Simulation summary

According to r²SCAN, TmAgSe2 (space group P212121) has a density of 7.48 g/cc and an energy relative to the most stable decomposition products of 5 meV per atom. Experiment gives it a density of 7.35 g/cm³ (orthorhombic, AgErSe2 type, X-ray density).
At the r²SCAN level, Pd5Sc3 (space group Cmmm, no. 65) shows a density of 8.26 g/cc, an energy relative to the most stable decomposition products of 22 meV per atom, an atomization energy per atom of 4.97 eV per atom and a DOS at E_F of 0.51 per eV per atom.